First-principles data

YGa3 (Pm-3m), (111) surface, 7.3 Å film
functional: r2SCAN
average nearest-neighbour interatomic distance: 2.880 angstrom
film thickness (nucleus to nucleus): 5.011 angstrom
minimum distance between any two atoms: 2.773 angstrom

Ag$_8$Ge (silver germanide), film with its surfaces parallel to the (100) planes, thickness of about 9 Å, with substitution of the outermost Ag by Au
functional: PBEsol
average nearest-neighbour interatomic distance: 2.736 angstrom
vertical distance between the top and bottom atoms: 7.007 angstrom
distance from a substituted site to the nearest host atom in the film: 2.625 angstrom

Mn5ZnGa4 (P4/mmm), (110) surface, 7.6 Å film
functional: r2SCAN
average nearest-neighbour interatomic distance: 2.649 angstrom
film thickness (nucleus to nucleus): 6.135 angstrom
minimum distance between any two atoms: 2.637 angstrom

orthorhombic CaSn$_4$Se$_6$ (calcium tin selenide) (Cmm2, #35), (1 0 0) slab, 8.7 Å thick layer
functional: PBEsol
average nearest-neighbour interatomic distance: 2.773 angstrom
film thickness (nucleus to nucleus): 6.748 angstrom
minimum distance between any two atoms: 2.663 angstrom

monoclinic HfTaTi$_2$Se$_8$ (hafnium tantalum titanium selenide) (C2/m, #12), two-dimensional crystal, 1-layer-thick film
functional: r2SCAN+D3(BJ)
average nearest-neighbour interatomic distance: 2.578 angstrom
vertical distance between the top and bottom atoms: 3.153 angstrom
lattice parameter along the a axis: 7.187 angstrom
b: 12.40 angstrom

orthorhombic Ti-Nb-Al compound Ti$_5$NbAl$_6$ (Immm, #71), (0 0 1) slab, 11.9 Å thick layer
functional: r2SCAN
average nearest-neighbour interatomic distance: 2.783 angstrom
film thickness (nucleus to nucleus): 9.903 angstrom
minimum distance between any two atoms: 2.766 angstrom

YbAuSb (ytterbium gold antimonide), film with its surfaces parallel to the (10-10) planes, thickness of about 8 Å, with substitution of the outermost Au by Ag
functional: PBEsol
average nearest-neighbour interatomic distance: 2.857 angstrom
vertical distance between the top and bottom atoms: 6.808 angstrom
distance from a substituted site to the nearest host atom in the film: 2.748 angstrom

rhombohedral strontium dithionate (R3, #146), two-dimensional crystal, 4 ML
functional: HSE06+D3
average nearest-neighbour interatomic distance: 1.562 angstrom
vertical distance between the top and bottom atoms: 20.05 angstrom
average interlayer distance d: 5.737 angstrom

orthorhombic C2 Ge1 Si3 (Pmn2$_1$, #31), (1 0 0) slab, 9.3 Å thick layer
functional: r2SCAN
average nearest-neighbour interatomic distance: 1.944 angstrom
film thickness (nucleus to nucleus): 9.631 angstrom
minimum distance between any two atoms: 1.781 angstrom

TaSe2 (R-3m), sheet, 2 layers
functional: r2SCAN+D3(BJ)
average nearest-neighbour interatomic distance: 2.591 angstrom
vertical distance between the top and bottom atoms: 9.678 angstrom
average interlayer distance d: 6.412 angstrom

CoGa2Al6 (P-62m), (10-10) surface, 5.9 Å film
functional: r2SCAN
average nearest-neighbour interatomic distance: 2.502 angstrom
film thickness (nucleus to nucleus): 4.223 angstrom
minimum distance between any two atoms: 2.409 angstrom

tetragonal Ru-Ni-Cu-Al compound RuNiCuAl$_2$ (I4mm, #107), (1 0 0) slab, 4.4 Å thick layer
functional: r2SCAN
average nearest-neighbour interatomic distance: 2.462 angstrom
film thickness (nucleus to nucleus): 2.981 angstrom
minimum distance between any two atoms: 2.424 angstrom

Fe2CoNi3 (P-3m1), (11-20) surface, 3.7 Å film
functional: PBEsol
average nearest-neighbour interatomic distance: 2.336 angstrom
film thickness (nucleus to nucleus): 2.352 angstrom
minimum distance between any two atoms: 2.210 angstrom

monoclinic Br2 Fr5 I3 (C2/m, #12), (1 1 0) slab, 10.1 Å thick layer
functional: HSE06
average nearest-neighbour interatomic distance: 3.607 angstrom
film thickness (nucleus to nucleus): 9.255 angstrom
minimum distance between any two atoms: 3.425 angstrom

orthorhombic Ca-Y-Cu-Ga compound CaYCu$_2$Ga$_4$ (Amm2, #38), (1 1 0) slab, 8.9 Å thick layer
functional: r2SCAN
average nearest-neighbour interatomic distance: 2.551 angstrom
film thickness (nucleus to nucleus): 8.056 angstrom
minimum distance between any two atoms: 2.405 angstrom

trigonal Mn-Fe-Al compound Mn$_2$Fe$_3$Al$_4$ (P-3m1, #164), (10-10) slab, 10.6 Å thick layer
functional: PBEsol
average nearest-neighbour interatomic distance: 2.380 angstrom
film thickness (nucleus to nucleus): 9.488 angstrom
minimum distance between any two atoms: 2.246 angstrom

monoclinic Pb3 S1 Se1 Te1 (C2/m, #12), (1 0 0) slab, 13.0 Å thick layer
functional: HSE06
average nearest-neighbour interatomic distance: 2.884 angstrom
film thickness (nucleus to nucleus): 11.89 angstrom
minimum distance between any two atoms: 2.745 angstrom

tetragonal Zr$_5$Se$_4$ (zirconium selenide) (I4/m, #87), (1 1 0) slab, 14.6 Å thick layer
functional: r2SCAN
average nearest-neighbour interatomic distance: 2.765 angstrom
film thickness (nucleus to nucleus): 12.15 angstrom
minimum distance between any two atoms: 2.734 angstrom

monoclinic Mn-Co-Pt-Ni compound MnCoPt$_2$Ni$_2$ (P2/m, #10), (1 1 0) slab, 13.7 Å thick layer
functional: r2SCAN
average nearest-neighbour interatomic distance: 2.531 angstrom
film thickness (nucleus to nucleus): 12.75 angstrom
minimum distance between any two atoms: 2.476 angstrom

rhombohedral NaCrSe$_2$ (sodium chromium selenide) (R3m, #160), (11-20) slab, 3.7 Å thick layer
functional: r2SCAN
average nearest-neighbour interatomic distance: 2.530 angstrom
film thickness (nucleus to nucleus): 2.067 angstrom
minimum distance between any two atoms: 2.408 angstrom

trigonal ScAlN$_2$ (scandium aluminum nitride) (P3m1, #156), (11-20) slab, 6.6 Å thick layer
functional: r2SCAN
average nearest-neighbour interatomic distance: 1.909 angstrom
film thickness (nucleus to nucleus): 5.309 angstrom
minimum distance between any two atoms: 1.798 angstrom

Cs2MoOF5 (I4mm), (100) surface, 6.4 Å film
functional: HSE06
average nearest-neighbour interatomic distance: 2.134 angstrom
film thickness (nucleus to nucleus): 5.670 angstrom
minimum distance between any two atoms: 1.686 angstrom

hexagonal Ca-Y-Cu compound CaY$_2$Cu$_6$ (P6/mmm, #191), (10-10) slab, 18.8 Å thick layer
functional: r2SCAN
average nearest-neighbour interatomic distance: 2.598 angstrom
film thickness (nucleus to nucleus): 16.80 angstrom
minimum distance between any two atoms: 2.395 angstrom

tetragonal Ta-W compound TaW$_4$ (I4/m, #87), (1 0 0) slab, 17.8 Å thick layer
functional: r2SCAN
average nearest-neighbour interatomic distance: 2.709 angstrom
film thickness (nucleus to nucleus): 16.64 angstrom
minimum distance between any two atoms: 2.594 angstrom